{"formula": "β-Si3N4(0001) (6.0 NH2/nm², 6.0 NH/nm²)", "case": "O atom (in C5MoO5; bonded to C; 2.7 Å above the adsorbate-free surface's top heavy atom; one of 4 alike) of the adsorbed product of the step Mo(CO)6 → Mo(CO)5* + CO, 0.67 nm⁻² coverage", "xc": "r2SCAN+rVV10", "remark": "the product may have lower forms", "bond length O-C [Å]": 1.15}